First-principles data

Within r2SCAN, ZrW2B4 [#71] is found to have a formation energy of -0.62 eV per atom.
W2MoTe2Se4 [#156] was studied in r²SCAN+rVV10 shifted to the HSE06 gap, where its refractive index at 589 nm (across c) equals 4.42 and its refractive index at 589 nm (along c) equals 3.39.
Ca2Ni4SnAs3 [P-4m2] was studied in r2SCAN, where its mean Bader basin volume (Ca) equals 13.2 Å³, its mean Bader basin volume (Ni) equals 14.6 Å³, its mean Bader basin volume (Sn) equals 20.5 Å³ and its mean Bader basin volume (As) equals 21.2 Å³.
Within r2SCAN, Sr2Au3Bi [#69] is found to have a states at Fermi level with spin-orbit coupling of 0.34 per eV per atom.
Within r2SCAN, Pr2PuN4 [Pbam] is found to have an electron density of states mass of 5.5 m_e, an effective density of conduction states at 300 K of 3.2e+20 per cm³, a distance to the next conduction band of its spin of 0.00 eV, a hole mass of 10 m_e, a hole density of states mass of 16 m_e and an effective density of valence states at 300 K of 1.6e+21 per cm³.
Within r2SCAN, AgVO3 [#148] is found to have a bulk over shear modulus of 3.78, a longitudinal sound speed of 5.31 km/s, a transverse sound speed of 2.35 km/s, a mean sound speed of 2.65 km/s, a Debye temperature of 346 K and a minimum lattice thermal conductivity of 1.1 W/(m K).
Within r2SCAN, Mg6MnGa2 [Cm] is found to have a shear modulus of 25.1 GPa, a Young's modulus of 64.1 GPa, a Poisson ratio of 0.28, a density of 3.20 g/cm³, a hydrostatic bulk modulus of 47.2 GPa and a universal anisotropy index of 0.22.
Within r2SCAN, inverse perovskite Er3InN is found to have an interband ε2 (3 eV) of 16 and an interband ε2 (5 eV) of 8.4.